First-principles data

Q: What does RPBE//rev-vdW-DF2 give for SiH$_{4}$* dissociation to SiH$_{3}$* + H* on the Si-terminated (011) surface of MnP-type RhSi, axes ordered b < a < c, with a precoverage of 15.2 Si per nm² (A = 1.58 nm²)?
A: The reverse activation barrier from the separately adsorbed products is 1.87 eV and the transition-state level on the energy profile, with the gas-phase reactant as zero is 0.96 eV.

Q: What does HSE06 ΔSCF on r2SCAN geometries give for an O atom (neighbours Zn at 2.02 Å (which has 4 O), In at 2.09 Å (6 O), In at 2.21 Å (6 O), In at 2.29 Å (6 O)) in amorphous In-Zn oxide (In:Zn = 5:1) (defect-free, quenched sample 6) (remark: not checked against measurements; a learned potential made the glass)?
A: The O 1s core-level binding energy shift relative to the O average in the defect-free film is -0.47 eV.